Crystal  Space group  Functional  Width of the energy range where the principal components of Re ε differ in sign [eV]  avg. Im ε_inter for λ from 800 to 2500 nm
SrAgGe  P-6m2  r²SCAN  0.57  9.5
Y3Rh7P2  Cmmm  r²SCAN  0.00  39